Simulation summary

Crystal & Case & Functional & Remark & ΔE$_B$(O 1s, initial state) with respect to the pristine-film O average [eV] & ΔE$_B$(O 1s, initial state) with respect to the same site in the defect-free cell [eV] \\
\hline
a-InGaZnO$_4$ (cooling rate 3 K/ps) & O atom (bonded to 3 In and 1 Zn; 2.84 Å from the defect) at interstitial H (charge -1; as a hydroxyl; nearest metals Zn at 2.3 Å, Zn at 2.6 Å, Zn at 2.6 Å, In at 2.7 Å and Zn at 2.9 Å) & r2SCAN & not checked against measurements; a learned potential made the glass; metals trap two of the electrons, and in HSE06 such forms are almost never as stable as charge +1; includes a lasting rearrangement of the glass; without the cell's charged background, about 0.2 eV higher per unit of positive charge; with the core hole its sign may differ & 0.15 & 0.31 \\